Calculated properties

Calculations on Mo_5/1T-SnS2 (monolayer) (energetically preferred 3D or upright adsorption geometry) with r2SCAN+rVV10 yield a shortest Mo-Mo internuclear distance in the cluster of 2.21 Å, a minimum distance to surface S atoms of 2.30 Å, a Bader net charge on the supported cluster (positive = electron-deficient) of 2.75 e, a Hirshfeld-partitioned net spin moment on the supported cluster of 1.1 μB and a binding energy of the cluster to the surface, relative to the free cluster in the same frozen geometry (positive if bound) of 9.70 eV.